Simulation summary

Q: What does HSE06 hybrid DFT give for the Sc-Sc pair (Sc_Si–Sc_Si) in 4H-silicon carbide (P63mc, hexagonal) (4H polytype, charge -1, spin 1/2, on the quasi-cubic site of Si and the quasi-cubic site of Si, about C1 symmetry, nucleus: C with 4 Si at 1.87 to 1.90 Å, 2.92 Å from the atom with the most spin)?
A: The A(¹³C) principal value (smallest in magnitude) is 8.08 MHz, the intermediate-magnitude principal value of the ¹³C hyperfine tensor is 8.17 MHz, the ¹³C hyperfine tensor eigenvalue with the largest absolute value is 17.4 MHz and the core polarisation term of the ¹³C isotropic HFCC is -2.91 MHz.